Calculated properties

Q: What does LAK give for a sheet of Hf4ZrS10?
A: The conduction band minimum below the vacuum level is 5.06 eV.

Q: What does GFN1-xTB (tight binding) give for PbGeSi4N8 (F-43m)?
A: The elastic constant C44 is 151.7 GPa, the Hill-averaged Poisson ratio is 0.212, the polycrystalline longitudinal sound velocity is 7.881 km s⁻¹, the transverse sound velocity vt of the polycrystalline aggregate is 4.764 km s⁻¹ and the elastic-constant Debye temperature TD is 724.5 K.